crystal; case; theory; remark; C_Q(⁶⁷Zn) [MHz]; η (EFG)
melt-quenched amorphous InGaZnO4 (quench rate 270 K/ps); "Zn atom (bonded to 4 O; 3.84 Å from the defect) at an O vacancy holding two H (charge 0; as two H on metals; the missing O was bonded to 2 In and 2 Ga; nearest metals Ga at 1.8 Å, In at 2.1 Å, Ga at 2.4 Å, In at 2.5 Å and In at 3.6 Å)"; DFT (r2SCAN); "such values missed their lab check; a learned potential made the glass"; -19.3; 0.85